DFT results

1. bare GaSb(110), reaction NH3(g) → NH2* + H* (dissociative adsorption; NH2 goes to the Ga atom and H to the Sb atom) at two bonded surface atoms (bare Ga and bare Sb), 1.58 nm² cell: r²SCAN+rVV10 qB(reacting Sb, TS) -0.21 e, qB(reacting Ga, TS) 0.76 e, qB(reacting N, TS) -1.25 e, qB(reacting H, TS) -0.01 e